First-principles data

Formula  Symmetry  Case  Functional  Remark  Result
monoclinic (P21/c) Hf0.5Zr0.5O2 with Sc on 6.25% of the cation sites and P on 6.25% of the cation sites  -  stress-free, one quasi-random Hf14Zr14Sc2P2O64 cell  r²SCAN+rVV10  -  mass per unit volume 7.364 g/cm^3; effective polar-mode frequency 341 cm⁻¹
exchange reaction RhCl₃(g) + GeH₄(g) → RhHCl₂(g) + GeH₃Cl(g)  -  -  PBE0-D3(BJ)//ωB97X-D3(BJ)  not checked against measurements; a ground state's spin is unsure; a lower saddle may exist  relative enthalpy ΔH of the singlet TS in step 2 of 2 at 298 K (separated reactants as zero) -89.0 kJ mol⁻¹
zincite (ZnO)  -  iridium substituting for zinc, charge 0, spin 3/2, about C3v symmetry, nucleus: O with 3 Zn at 1.96 to 1.97 Å and 1 Ir at 2.15 Å, 2.15 Å from the atom with the most spin, mean of 3 alike  HSE06  -  p contribution to the site's PAW-sphere spin magnetisation 0.103 electrons
single substitutional Sc impurity in the surface plane of Rh(111)  -  -  RPBE on rescaled rev-vdW-DF2 geometries  the same calculation in rev-vdW-DF2 missed its lab check on pure metals  substitution energy of Sc for Rh relative to bulk Sc and bulk Rh -2.34 eV; solute segregation energy (zero at the corresponding site 4.3 Å deep, negative where this site is more stable) -0.47 eV
wurtzite AlN  P63mc  Ca on Al's site next to Ca on Al's site, charge +1, spin 3/2, about C1 symmetry, nucleus: Ca with 5 N at 2.17 to 2.89 Å, part of the defect, 2.22 Å from the atom with the most spin  r²SCAN on HSE06 geometries  the ground state is unsure; the isotropic part lacks core polarization  isotropic hyperfine coupling constant a_iso of ⁴³Ca -6.12 MHz; anisotropic ⁴³Ca hyperfine constant b (A∥ = a + 2b) -2.29 MHz
Ta2AlC  P63/mmc  N trapped at a vacancy of Ta, N next to 3 Al and 1 Ta, including the vacancy's formation, N taken from N2 gas, removed Ta referred to the pure element  PBEsol on rescaled r²SCAN geometries  not checked against measurements; a site further from the vacancy may bind it more  E_sol (no ZPE) 2.81 eV; solution energy E_sol with r²SCAN ZPE 2.85 eV
clean (0001) surface of ruthenium  -  band of the bend of CH bonded to two C and Ru (mixed with the C-C stretch of CH bonded to two C and Ru; the highest in wavenumber of 7 such; one mode per cell) at the reacting site after the step C5H5* → C5H4* + H* (earlier: Cp is adsorbed alone), slab model with a cell area of 1.0 nm²  rev-vdW-DF2  such values missed their lab check in r2SCAN+rVV10; the product may have lower forms  harmonic wavenumber 1290 cm⁻¹
Zr  P63/mmc  interstitial Cr  r2SCAN  -  Cr magnetic moment 1.34 μB; V_rel 13.6 Å³; closest Cr-Zr contact 2.26 Å
a-InGaZnO₄ (6.9 OH/nm²)  -  reaction O-H* + AlEt3 → O-AlEt2* + C2H6 (first ligand exchange), computational cell spanning 1.16 nm^2  transition-state theory on rev-vdW-DF2//r²SCAN+rVV10  r2SCAN+rVV10 missed its lab check on barriers; one patch of a glass that a learned potential made  log10(k/s⁻¹) from the adsorbed state at 100 °C 9.1; log10(k/s⁻¹) from the adsorbed state at 200 °C 9.8; log10(k/s⁻¹) from the adsorbed state at 300 °C 10.3; log10(k/s⁻¹) from the adsorbed state at 400 °C 10.6
Ir(chd)* + O* → Ir(cyclo[CH₂CHCHCHCHCH])* + OH* on Ir(100)  -  chd: 1,3-cyclohexadiene  optB88-vdW//rev-vdW-DF2  the same calculation in rev-vdW-DF2 missed its lab check  reaction barrier referenced to the separately adsorbed reactants 0.87 eV
rock salt ZnO with Na on 8.33% of the cation sites and Ga on 8.33% of the cation sites  -  stress-free, one quasi-random Zn40Na4Ga4O48 cell  HSE06 on r²SCAN+rVV10 geometries  the same calculation in r2SCAN+rVV10 missed its lab check  total energy relative to the wurtzite structure 177.3 meV per formula unit
Cu2Al3  P-3m1  free-standing 1.16 nm diameter [2-1-10] nanowire, 30 atoms per repeat, as Al18Cu12  PBEsol on rescaled r²SCAN geometries  this method missed its lab check on elements' work functions  workfunction ϕ 4.30 eV
bare Cu(111)  -  surface Cu atom (bonded to 9 Cu, and to Cl and Mo of the adsorbate; 0.2 Å above the adsorbate-free surface's top heavy atom; one of 2 alike) beside the adsorbed product of the step MoO2Cl2 → MoOCl2* + O*, coverage 1.14 per nm²  RPBE ΔSCF on r²SCAN+rVV10 geometries  its lab check passed, but had no case like this; not fully relaxed in its magnetic state; the product may have lower forms  Cu 2p3/2 BE (vs. EF, one-point calibration to experiment) 932.59 eV; Cu 2p3/2 CLS relative to the substrate component -0.22 eV
monoclinic Ga₂O₃  -  calcium substituting for gallium complexed with fluorine substituting for oxygen, charge +1, spin 1/2, on the O site with 3 Ga at a mean 1.91 Å and the Ga site with 6 O at a mean 2.00 Å, about C1 symmetry, nucleus: O with 2 Ga at 1.90 to 2.07 Å and 1 Ca at 2.31 Å, with the most spin  HSE06  -  p contribution to the site's PAW-sphere spin magnetisation 0.675 electrons
α-cristobalite SiO₂(101) surface with 4.9 single silanol groups per nm²  -  C atom (in C10H15Sr; bonded to 3 H and C; one of 5 alike) of reacted Sr(C5Me5)2 (split into C10H15Sr (on O) and C10H16 (with H from the slab, with no bond to the surface)), adsorption density 0.61 nm⁻²  HSE06 ΔSCF on r²SCAN+rVV10 geometries  not checked against measurements; other products may be lower  core-level C 1s binding-energy shift (relative to C bonded to 3 H and C in gaseous Sr(C5Me5)2) -0.44 eV
3C-SiC (F-43m) containing 1.5×10²¹ cm⁻³ of substitutional Be_C (3.12% of the C sublattice)  -  neutral dopant in a -42m configuration, repeated periodically, cell clamped at the dopant-free r2SCAN lattice, SO coupling ignored  TASK on r²SCAN geometries  not checked against measurements; another form is close in energy, and other methods may prefer it  CBM shift upon doping, with host-core alignment 0.102 eV; unfolded spectral weight of the conduction band minimum 96 %; Be contribution to the conduction band minimum 1.8 %; difference in conduction band edge energy between spin channels (minority minus majority) 0.060 eV
gaseous TiCpMe2  -  name: (cyclopentadienyl)dimethyltitanium  binary-encounter-Bethe (BEB) theory on G0W0 levels//ωB97X-D3(BJ)  not checked against measurements  total electron-impact ionization cross section at 50 eV 22.3 Å²; total electron-impact ionization cross section at 70 eV 23.3 Å²; total electron-impact ionization cross section at 100 eV 22.5 Å²; total electron-impact ionization cross section at 200 eV 17.7 Å²; total electron-impact ionization cross section at 500 eV 10.3 Å²; total electron-impact ionization cross section at 1000 eV 6.24 Å²
(011̄2) GaF₃ with one additional GaF₃ unit  -  reaction Ga(C2H5)2* + F* → GaF(C2H5)2(g) at the added Ga atom (originally bonded to 6 F), in-plane supercell area: 2.01 nm2  RPBE//r²SCAN+rVV10  not checked against measurements  etch product desorption energy 1.32 eV
4H-SiC  P63mc  Mg on Si's site next to N on C's site, 4H polytype, charge +1, spin 1, on the hexagonal site of C and the quasi-cubic site of Si, about Cs symmetry  DD-PBE0 on HSE06 geometries  such values missed their lab check; not corrected for spin contamination  ZFS parameter D (spin-spin only) 1370 MHz; magnitude of the spin-spin contribution to the fine-structure parameter E 159 MHz
hydroxylated monoclinic HfO2(-111), with 2.3 terminal OH and 2.3 bridging OH per nm²  -  band of the Al-O stretch of O bonded to Al and two Hf (mixed with the skeletal bend at Hf bonded to C and six O; one mode per cell) at the reacting site after the step O-H* + AlMe3 → O-AlMe2* + CH4, 1.3 nm² cell  PBEsol  such values missed their lab check in r2SCAN+rVV10; the product may have lower forms  harmonic wavenumber 779 cm⁻¹
bare Si(100)-p(2×2) surface with asymmetric dimers  -  one impact of a neutral 35 eV Ar atom, 0° incidence, aimed 0.1 Å from the midpoint of the widest opening between the uppermost atoms, line of flight 2.00 Å from a Si atom lying 1.4 Å beneath the top and 0.10 Å from another Si atom lying 2.7 Å beneath the top, T_slab = 0 K, depths below the topmost host atom (negative above)  r²SCAN molecular dynamics  the slab is thin for this impact; one trajectory, not a mean  depth of the projectile at t = 1 fs -2.17 Å; depth of the projectile at t = 6 fs -1.52 Å; depth of the projectile at t = 11 fs -0.87 Å; depth of the projectile at t = 16.1 fs -0.22 Å; depth of the projectile at t = 21.3 fs 0.43 Å; depth of the projectile at t = 26.9 fs 1.07 Å
SiClF₂* → SiClF* + F* step on ZrSi₂(021) with Si termination and axes c < a < b  -  -  rev-vdW-DF2  -  d(F–Si) at the transition state for the bond being cleaved 2.25 Å; rigid-slab imaginary frequency at the first-order saddle point, given as a positive number 76 cm⁻¹; Bader charge on the adsorbate in the transition state (net) -0.93 e; zero-point energy contribution to the forward activation barrier -0.04 eV
excess Ir atom in non-crystalline Y₂Si₂O₇  -  charge state 0, averaged over the lowest-energy site in each cell  DD-PBE0 on r²SCAN geometries  not checked against measurements; a learned potential made the glass; the glass settled further in some cells  E_sol (ref. free Ir atom) -2.32 eV
gaseous YEt2(OH)  -  name: diethyl(hydroxo)yttrium  ωB97M-V//ωB97X-D3(BJ)  -  E(cation//rearranged cation) − E(cation//neutral) -0.81 eV
a-Al₂O₃/a-InGa₃Zn₂O₈ stack  -  O atom (bonded to 3 Al at 1.76 to 2.09 Å; 2.2 Å from the defect's centre; 3.4 Å into the amorphous Al2O3 from the interface) at an O vacancy (charge 0; 1.2 Å into the amorphous Al2O3 from the interface) in a stack  PBEsol ΔSCF on HSE06 geometries  atoms' shifts narrowly missed their lab check; one small model of the interface; includes a wider rearrangement of the stack; atoms move off their sites  O 1s core-level shift (CLS) referenced to the same atom in the defect-free cell 0.53 eV; initial-state contribution to the O 1s core-level shift relative to the same atom without the defect 0.94 eV; final-state term of ΔEB(O 1s) relative to the same atom in the defect-free model -0.41 eV
amorphous multicomponent oxide with In, Ga and Zn cations in a mole ratio of 2:1:3  -  O atom (bonded to 1 In and 2 Zn; to 1 In, 1 Ga and 2 Zn without the defect; 3.53 Å from the defect) at an O vacancy holding one H (charge -1; as H on metal; the missing O was bonded to 2 In and 1 Ga; nearest metals In at 1.9 Å, Ga at 1.9 Å, In at 2.4 Å, Zn at 2.6 Å and Zn at 3.3 Å)  r2SCAN  not checked against measurements; a learned potential made the glass; it may ionize in a larger cell; metals trap two of the electrons, and in HSE06 such forms are almost never as stable as charge +1; without the cell's charged background, about 0.2 eV higher per unit of positive charge; with the core hole its sign may differ  initial-state chemical shift of the O 1s binding energy from its mean in the defect-free film -1.01 eV; initial-state chemical shift of the O 1s XPS binding energy from the same atom's defect-free value -0.33 eV
near-interface O vacancy in HfO₂/Ge(001)  -  depth 3.5 Å in a-HfO₂ from interface 2, the lower face of Ge(001), with 3 Hf nearest neighbours  HISS  one site in one model; shallow levels aren't counted; the defect moves or rebonds away from this site; a lower structure may be missing  stable charge state at the Ge VBM 2 e; stable charge state at the Ge CBM 0.00 e
galena (PbS)  Fm3̄m  magnesium substituting for lead  HSE06  this method missed its lab check  stable dopant charge state q (the only one) 0.00 e
clean (101̄0)-oriented GaN surface  -  Si atom (bonded to 3 Cl and Si) of intact adsorbed Si2Cl6, adsorption density 1.01 nm⁻²  HSE06 ΔSCF on r²SCAN+rVV10 geometries  not checked against measurements; partly dissociated, with a bond stretched by over 18%; at best metastable, as a reacted form is lower  Si 2p3/2 core-level shift with respect to Si bound to 3 Cl and another Si in gaseous Si₂Cl₆ -1.46 eV
amorphous multicomponent oxide with In, Ga and Zn cations in a mole ratio of 2:1:2  -  metal with a share of the trapped electrons at an O vacancy (charge 0)  LAK ΔSCF on r²SCAN geometries  not checked against measurements; a learned potential made the glass; some sites may ionize in a larger cell  In 3d XPS binding-energy shift from the element's average in the defect-free film (mean over 20 In-occupied sites) -0.35 eV; lower end of the range of In 3d binding-energy shifts ΔEb at 20 In sites (zero at the In mean of the film without defects) -0.95 eV; In 3d core-level binding energy shift relative to the In average in the defect-free film (maximum over 20 sites where the atom is In) -0.01 eV; dispersion (1 s.d.) of indium 3d core-level shifts among the 20 such sites occupied by indium 0.28 eV; avg. ΔBE(In 3d) (3 sites bonded to 3 O, vs. mean In BE of the defect-free film) -0.42 eV; avg. ΔBE(In 3d) (12 sites bonded to 4 O, vs. mean In BE of the defect-free film) -0.33 eV
cubic Sc₂O₃  Ia3̄  manganese substituting for scandium, Wyckoff 8a site, 6-fold coordinated by O, mean neighbour distance 2.12 Å  HSE06  this charge state isn't settled  r_min(Mn–O), charge state q = -1 2.20 Å; Δr(Mn) from the lattice site, q = -1 0.00 Å
gaseous SbMe2(NEtMe)  -  name: (ethylmethylamido)dimethylantimony  G0W0@ωB97X-D3(BJ)//ωB97X-D3(BJ)  not checked against measurements  EB of occupied level 14 (numbered from the HOMO, degenerate levels grouped) 19.4 eV; EB of occupied level 15 (numbered from the HOMO, degenerate levels grouped) 21.7 eV; EB of occupied level 16 (numbered from the HOMO, degenerate levels grouped) 22.6 eV; EB of occupied level 17 (numbered from the HOMO, degenerate levels grouped) 23.8 eV; EB of occupied level 18 (numbered from the HOMO, degenerate levels grouped) 27.2 eV